Computed values

1. cubic carbon (C) (Fd-3m), substitutional Pt, q = +1, 1 unpaired spin: hybrid DFT (HSE06) (remark: rough, as its electronic state depends on the k-points) Pt–C distance to the 4 nearest C neighbors 1.85 angstrom